First-principles data

Task: estimate the M05-2X result for BaSiO3 (R-3m) (-4.5% uniaxial strain along [1-100]).
Answer: calculated bandgap 9.37 eV

Q: What does PBEsol give for SrOs2O6 (P-31m) (remark: doubtful: so small a gap may close between the k-points)?
A: The calculated bandgap is 0.05 eV.